Sr2ZnO2BrCl [I4mm, No. 107] by r2SCAN meta-GGA -> formation energy from the elements -2.47 eV/atom
V2O3F3 [P1] by r2SCAN+U -> formation energy from the elements -2.64 eV/atom
Rb4Au2BiSb [Amm2, No. 38] by r2SCAN+rVV10 -> formation energy from the elements -0.53 eV/atom
Tl5AmS4 [C2/m, No. 12] by r2SCAN+rVV10 -> formation energy from the elements -0.81 eV/atom
NaTl3VCl6 [R-3m, No. 166] by r2SCAN+U+rVV10 -> formation energy from the elements -1.40 eV/atom
WRu4Ga3 [R-3m, No. 166] by r2SCAN meta-GGA -> formation energy from the elements -0.34 eV/atom
W2CrB2 [P4/mbm, No. 127] by r2SCAN meta-GGA -> formation energy from the elements -0.37 eV/atom
SrLa5In3 [P-62m] by r2SCAN meta-GGA -> formation energy from the elements -0.50 eV/atom
hexagonal close-packed osmium by r2SCAN meta-GGA -> formation energy from the elements 0.00 eV/atom
ZnAl2Cl8 [C2/m, No. 12] by r2SCAN+rVV10 -> formation energy from the elements -1.70 eV/atom
GdNiGeSi [Cmcm] by r2SCAN meta-GGA -> formation energy from the elements -0.83 eV/atom
ordered Ba0.5Ca0.5S [P4/nmm, No. 129] by r2SCAN+rVV10 -> formation energy from the elements -2.38 eV/atom